DFT results

Crystal  Space group  Case  Method  Remark  Result
ZrPtS4  P2/m  +3% uniaxial strain along [010]  DFT (LDA)  -  computed energy band gap 0.4 eV
MgCdZnO3  Imm2  -  PBE0@PBE  -  computed direct gap Eg,dir 2.946 eV
B2 FeAl  -  -0.8% (001) biaxial strain  revPBE  -  net magnetization 0.4 μB per atom
ferroelectric LiTaO3  -  +2.4% (0001) biaxial strain  DFT (r2SCAN)  -  strain energy per atom 8.710 meV/atom; half-trace of the in-plane stress tensor (compression negative) 5.304 GPa
PdCoSe2  R-3m  +2.4% biaxial strain in the (0001) plane  PET-OMat-S (machine-learned potential)  -  average volume per atom 19 Å³/atom
SbAs  R3m  +3% shear strain between [11-20] and [0001]  WC  -  near-Fermi-level density of states (DOS, window half-width ≈ 0.2 eV) 0.098 states/eV per atom
CoPtNi2Si4  P21/m  +1.6% biaxial strain in the (001) plane  revPBE  -  near-Fermi-level density of states (DOS, window half-width ≈ 0.4 eV) 0.309 states/eV per atom
TiGeSi2O8  Immm  -  rigid-ion Morse (force field)  without LO-TO splitting  highest phonon wavenumber at q = 0 (without LO–TO splitting) 988 cm⁻¹